* IrKS$_2$ (space group R3m), +3% uniaxial strain along [0001]: DFT-LDA volume 19.4 Å³/atom
* AuNi$_3$Sn$_2$ (space group P$\bar{3}$m1): DFT (PBEsol) volume 14.6 Å³/atom
* TaW4Nb (space group P-3m1): DFT (r2SCAN) volume 16.5 Å³/atom
* InGaNAs (space group Pmc21): HISS volume 18.2 Å³/atom